{"compound": "InGaZnO4", "space_group": "P2/m", "system": "gallium on the zinc site neighboring zinc on the gallium site, with its cations ordered, net spin 1 μB at charge +1 and 0 μB at charge 0, in a metastable form at charge 0", "method": "DD-r²SCAN", "remark": "such values missed their lab check", "emission FWHM at 0 K for electron capture in charge state +1 [eV]": 0.51}
{"compound": "(100)-oriented orthorhombic Hf0.5Zr0.5O2 on amorphous Al2O3", "system": "O atom (bonded to 1 Al at 1.77 Å, 1 Hf at 2.10 Å and 1 Zr at 2.10 Å; 4.8 Å from the defect's centre; 0.1 Å into the orthorhombic Hf0.5Zr0.5O2 from the interface) at interstitial O (charge -2; 3.4 Å into the amorphous Al2O3 from the interface) in a stack", "method": "PBEsol ΔSCF on HSE06 geometries", "remark": "atoms' shifts narrowly missed their lab check; one small model of the interface; the alloy is an ordered stand-in; includes a wider rearrangement of the stack; a lower structure may be missing", "EB(O 1s, with defect) − EB(O 1s, same atom without defect) [eV]": -0.32, "ΔEB^initial(O 1s) vs. the same atom without the defect [eV]": -0.34, "screening part of the defect-induced O 1s core-level shift (same atom, with vs. without the defect) [eV]": 0.02}